Computed values

Calculations on Al5InP3As3 [Pm] with DFT-PBEsol yield a density of 3.507 g/cm^3, an average distance from each atom to its closest neighbor of 2.409 Å, a lattice parameter a of 6.896 Å, a cell parameter along the b axis of 3.990 Å, a lattice parameter c of 9.765 Å and a β angle of the conventional unit cell of 90.03 deg.

Calculations on LaBi3Al4O12 [Im-3m] with DFT (r2SCAN) yield a density of 8.299 g/cm^3, an average distance from each atom to its closest neighbor of 2.038 Å, a lattice parameter a of 7.527 Å, an average bond length from La to its 12 closest atoms of 2.662 Å and an average bond length from Bi to its 12 closest atoms of 2.661 Å.

With DFT-PBEsol, we obtain for SnSiGe₂ [P4̄m2, #115] a density of 4.926 g/cm^3, an average distance from each atom to its closest neighbor of 2.480 Å, an average bond length from Si to its 4 closest atoms of 2.439 Å and an average bond length from Sn to its 4 closest atoms of 2.605 Å.

With r²SCAN+D3(BJ), we obtain for VMo₃Te₅S₃ [Pm, #6] a density of 6.626 g/cm^3, an average distance from each atom to its closest neighbor of 2.535 Å, a lattice parameter a of 6.022 Å, a cell parameter along the b axis of 3.316 Å, a lattice parameter c of 13.51 Å and a β angle of the conventional unit cell of 94.61 deg.

With DFT (LDA), we obtain for AlGaZnO₄ [R3m, #160] a density of 5.330 g/cm^3, an average distance from each atom to its closest neighbor of 1.908 Å and an average bond length from Al to its 6 closest atoms of 2.002 Å.

With DFT-PBEsol, we obtain for MgPb2Br6 [P-31m] a density of 5.361 g/cm^3, an average distance from each atom to its closest neighbor of 2.764 Å, a lattice parameter a of 7.223 Å, a lattice parameter c of 6.295 Å and an average bond length from Pb to its 6 closest atoms of 3.008 Å.

Calculations on Al2AsP [P-4m2] with DFT-PBEsol yield a density of 3.071 g/cm^3, an average distance from each atom to its closest neighbor of 2.399 Å, an average bond length from P to its 4 closest atoms of 2.385 Å and an average bond length from As to its 4 closest atoms of 2.440 Å.

Calculations on Ti₆TaNbSi₈ [Cmmm, #65] with DFT-PBEsol yield a density of 5.608 g/cm^3, an average distance from each atom to its closest neighbor of 2.589 Å, a lattice parameter a of 7.129 Å, a cell parameter along the b axis of 8.643 Å, a lattice parameter c of 7.552 Å and an average bond length from Ta to its 12 closest atoms of 2.766 Å.

With DFT-PBE, we obtain for Ga₂AlInSb₄ [Pm, #6] a density of 5.038 g/cm^3, an average distance from each atom to its closest neighbor of 2.712 Å, an average bond length from Al to its 4 closest atoms of 2.698 Å and an average bond length from In to its 4 closest atoms of 2.832 Å.

Calculations on Li₂Zn₂SbP [P4̄m2, #115] with DFT-PBEsol yield a density of 4.583 g/cm^3, an average distance from each atom to its closest neighbor of 2.543 Å, an average bond length from P to its 8 closest atoms of 2.521 Å and an average bond length from Sb to its 8 closest atoms of 2.676 Å.

Calculations on HfZr₃N₄ [Pm3̄m, #221] with DFT-PBEsol yield a density of 9.021 g/cm^3, an average distance from each atom to its closest neighbor of 2.270 Å, a lattice parameter a of 4.540 Å, an average bond length from Hf to its 6 closest atoms of 2.270 Å and an average bond length from Zr to its 6 closest atoms of 2.270 Å.

With DFT-PBEsol, we obtain for LaIn2Ga4 [Cmm2] a density of 7.004 g/cm^3, an average distance from each atom to its closest neighbor of 2.683 Å, a lattice parameter a of 8.642 Å, a cell parameter along the b axis of 8.927 Å, a lattice parameter c of 7.958 Å and an average bond length from In to its 5 closest atoms of 2.798 Å.

With DFT-PBE, we obtain for In₃Ga₃As₄PSb [Pm, #6] a density of 5.130 g/cm^3, an average distance from each atom to its closest neighbor of 2.542 Å, a lattice parameter a of 7.382 Å, a cell parameter along the b axis of 4.240 Å, a lattice parameter c of 10.40 Å and a β angle of the conventional unit cell of 90.33 deg.

Calculations on VMo₂NbO₈ [Cmm2, #35] with DFT-PBE yield a density of 5.797 g/cm^3, an average distance from each atom to its closest neighbor of 1.964 Å, a lattice parameter a of 6.813 Å, a cell parameter along the b axis of 6.833 Å, a lattice parameter c of 5.706 Å and an average bond length from Mo to its 6 closest atoms of 2.007 Å.

With DFT-PBE, we obtain for InSc2AlO6 [R3] a density of 4.764 g/cm^3, an average distance from each atom to its closest neighbor of 1.998 Å, a lattice parameter a of 5.286 Å, a lattice parameter c of 14.16 Å and an average bond length from Sc to its 6 closest atoms of 2.143 Å.

Experimentally, TiC (Fm-3m) has a density of 4.9 g/cm³ (whisker). Calculations on rock-salt TiC [Fm-3m] with DFT-PBEsol yield a density of 5.021 g/cm^3, an average distance from each atom to its closest neighbor of 2.147 Å and an average bond length from Ti to its 6 closest atoms of 2.147 Å.

With DFT (r2SCAN), we obtain for Ba₂SrHf₃O₉ [Cmmm, #65] a density of 8.102 g/cm^3, an average distance from each atom to its closest neighbor of 2.237 Å, a lattice parameter a of 5.864 Å, a cell parameter along the b axis of 17.57 Å, a lattice parameter c of 4.144 Å and an average bond length from Hf to its 6 closest atoms of 2.072 Å.

With DFT-PBE, we obtain for Pd16SbPI2 [I-4] a density of 10.20 g/cm^3, an average distance from each atom to its closest neighbor of 2.506 Å, a lattice parameter a of 7.644 Å, a lattice parameter c of 11.75 Å, an average bond length from P to its 8 closest atoms of 2.397 Å and an average bond length from Sb to its 8 closest atoms of 2.585 Å.

Calculations on PtFeCoNi₅ [Immm, #71] with DFT-PBEsol yield a density of 11.20 g/cm^3, an average distance from each atom to its closest neighbor of 2.502 Å, a lattice parameter a of 5.004 Å, a cell parameter along the b axis of 5.011 Å, a lattice parameter c of 7.133 Å and an average bond length from Ni to its 12 closest atoms of 2.510 Å.

With DFT-PBE, we obtain for HfMo₂TiO₈ [Pmmm, #47] a density of 6.432 g/cm^3, an average distance from each atom to its closest neighbor of 2.027 Å, a lattice parameter a of 3.155 Å, a cell parameter along the b axis of 6.672 Å, a lattice parameter c of 6.698 Å and an average bond length from Mo to its 6 closest atoms of 2.030 Å.

With r²SCAN+D3(BJ), we obtain for Hf2ZrTiS2Se6 [Cm] a density of 6.023 g/cm^3, an average distance from each atom to its closest neighbor of 2.582 Å, a lattice parameter a of 25.18 Å, a cell parameter along the b axis of 3.677 Å, a lattice parameter c of 6.364 Å and a β angle of the conventional unit cell of 104.6 deg.

With PBE+D3(BJ), we obtain for Bi₂GaSbTe₆ [Cm, #8] a density of 6.989 g/cm^3, an average distance from each atom to its closest neighbor of 2.931 Å and an average bond length from Ga to its 6 closest atoms of 3.242 Å.

With DFT-PBEsol, we obtain for Sn₃GeSe₄ [R3m, #160] a density of 6.048 g/cm^3, an average distance from each atom to its closest neighbor of 2.791 Å, a lattice parameter a of 8.324 Å, a lattice parameter c of 10.22 Å and an average bond length from Se to its 6 closest atoms of 2.950 Å.

Calculations on Hf₆Co₃NiSi₆ [Cm, #8] with DFT (r2SCAN) yield a density of 10.22 g/cm^3, an average distance from each atom to its closest neighbor of 2.433 Å, a lattice parameter a of 9.878 Å, a cell parameter along the b axis of 3.806 Å, a lattice parameter c of 12.75 Å and a β angle of the conventional unit cell of 90.30 deg.